{"compound": "Li2TlI2Cl", "space_group": "I-42m, no. 121", "method": "HISS", "remark": "doubtful: the cell and its end members may not have kept one structure", "E_mix (ref. Li2TlI3 and Li2TlCl3, both P-4m2) [meV/atom]": 28.06}